Simulation summary

| compound | space group | system | method | net magnetic moment [μB/atom] |
|---|---|---|---|---|
| Ti6Co5Cu(001) surface | #71 | film thickness 18.8 Å | DFT (PBEsol) | 0.1 |